Calculated properties

Calculations on Ga13Si2Al5B5As25 (space group No. 1) (near configuration) with DFT-r2SCAN (remark: doubtful: it includes the strain energy of another functional's geometry) yield a pair interaction energy E_int (negative values indicate attraction) of 0.272 eV.